DFT results

Ba2Mg4AgGe3 [P-4m2] by r2SCAN meta-GGA → ε1 at 633 nm 4.1, ε2 at 633 nm 13
PdPtB [P2/m, monoclinic] by r2SCAN meta-GGA → ε1 at 633 nm 6.2, ε2 at 633 nm 18
Hf6IrSn [R-3, rhombohedral] by r2SCAN meta-GGA → ε1 at 633 nm 1.6, ε2 at 633 nm 24
Y2NiPt [Amm2, orthorhombic] by r2SCAN meta-GGA → ε1 at 633 nm -3.1, ε2 at 633 nm 19
TbCo2Si2 [I4/mmm, tetragonal] by r2SCAN meta-GGA → ε1 at 633 nm -2.4, ε2 at 633 nm 14
NdPd2As2 [I4/mmm, tetragonal] by r2SCAN meta-GGA → ε1 at 633 nm 0.78, ε2 at 633 nm 13
Ca2PdPt3Zn4 [P-4m2, tetragonal] by r2SCAN meta-GGA → ε1 at 633 nm -9.4, ε2 at 633 nm 19
MnIrZn2 [I4/mmm] by r2SCAN meta-GGA → ε1 at 633 nm 6.3, ε2 at 633 nm 18
Sr2Pt3 [Immm, orthorhombic] by r2SCAN meta-GGA → ε1 at 633 nm -0.87, ε2 at 633 nm 10
Sc3TiPt12 [P4/mmm] by r2SCAN meta-GGA → ε1 at 633 nm 17, ε2 at 633 nm 31
YRhB4 [Pbam] by r2SCAN meta-GGA → ε1 at 633 nm 9.8, ε2 at 633 nm 15
V4W4Mo3 [I4/mmm, tetragonal] by r2SCAN meta-GGA → ε1 at 633 nm -2.1, ε2 at 633 nm 25